Computed values

Calculations on NaCrBr4 (No. 12) with r2SCAN+U+rVV10 yield an energy above hull of 54 meV/atom and a density of 4.07 g/cm³.
With r²SCAN, we obtain for Ta2RuPt (No. 139) a resistivity times mean free path along worst axis of 13.2 ×10⁻¹⁶ Ω m².
With r²SCAN, we obtain for Sr3PtAu (No. 65) an absorption of a small sphere in water (400 to 700 nm) of 38 μm²/μm³ and an absorption of a small sphere in water (700 to 1350 nm) of 8.3 μm²/μm³.
With r²SCAN, we obtain for FrCuO2 (No. 63) a hole mass (along c) of 1.5 m_e, a hole mass (along a) of 4.1 m_e and a hole mass (along b) of 6.8 m_e.
With r²SCAN, we obtain for Ag3ZnIn (No. 2) a mean Bader charge (Ag) of -0.18 e, a mean Bader charge (Zn) of 0.22 e and a mean Bader charge (In) of 0.32 e.
Calculations on Ca2MgZnBi4 (No. 119) with r2SCAN+rVV10 yield a shear modulus of 25.7 GPa, a Young's modulus of 63.6 GPa, a Poisson ratio of 0.24, a density of 7.39 g/cm³, a hydrostatic bulk modulus of 37.9 GPa and a universal anisotropy index of 0.41.
With r²SCAN, we obtain for GdCuO3 (No. 62) an elastic constant (C44) of 83.9 GPa, an elastic constant (C55) of 59.6 GPa and an elastic constant (C66) of 73.0 GPa.
With r²SCAN, we obtain for Pd2HfGa (No. 59) an interband ε2 (3 eV) of 15 and an interband ε2 (5 eV) of 11.
With r²SCAN, we obtain for KPrF4 (Pnma) an electron mass (along a) of 1.1 m_e, an electron mass (along b) of 1.2 m_e and an electron mass (along c) of 5.9 m_e.
Calculations on Hf2ZrTiN4 (P2/m) with r²SCAN yield a plasma frequency of 7.16 eV, a rms Fermi velocity of 7.77 ×10⁵ m/s, a resistivity times mean free path of 7.75 ×10⁻¹⁶ Ω m², a lowest plasma frequency of 6.38 eV, a highest plasma frequency of 7.60 eV and a resistivity times mean free path along best axis of 7.05 ×10⁻¹⁶ Ω m².
Calculations on EuNiGe (No. 14) with r²SCAN yield an elastic constant (C46) of -6.9 GPa.
Calculations on La2Mg3Pd2 (C2/m) with r²SCAN yield an interband ε2 (3 eV) of 7.8 and an interband ε2 (5 eV) of 6.4.